DFT results

| compound | method | nearest-neighbour distance to Nb at the preferred adsorption site [Å] | vertical adatom height in the most favourable adsorption site, referenced to the clean surface's outermost atom [Å] | Bader charge at the most stable site [e] | absolute Hirshfeld spin moment of the adatom at its most stable site [μB] |
|---|---|---|---|---|---|
| P monomer on Nb(110) | r2SCAN+rVV10 | 2.41 | 1.63 | -1.12 | 0.00 |